First-principles data

crystal & space group & system & method & nearest-neighbour B–P distance, charge state 0 [Å] & off-center displacement of B (charge state 0) [Å] \\
\hline
Ga3AlP4 & P-43m & B on Al's site, an ordered alloy & hybrid DFT (HSE06) & 2.06 & 0.01 \\